Compound; Space group; Theory; Result
chalcopyrite TlCuSe₂; -; r²SCAN; "Bader volume averaged over Tl sites 26.9 Å^3; Bader volume averaged over Cu sites 15.5 Å^3; Bader volume averaged over Se sites 30.1 Å^3"
Ba₂InBi₂; Cmc2₁, orthorhombic; r2SCAN+rVV10; "Bader volume averaged over Ba sites 32.9 Å^3; Bader volume averaged over In sites 31.7 Å^3; Bader volume averaged over Bi sites 55.3 Å^3"
Ca₂CuGa₃; Pmm2, orthorhombic; r²SCAN; "Bader volume averaged over Ca sites 14.1 Å^3; Bader volume averaged over Cu sites 21.9 Å^3; Bader volume averaged over Ga sites 25.3 Å^3"
MoRh₂Pt; Amm2, orthorhombic; r²SCAN; "Bader volume averaged over Mo sites 12.4 Å^3; Bader volume averaged over Rh sites 14.4 Å^3; Bader volume averaged over Pt sites 16.4 Å^3"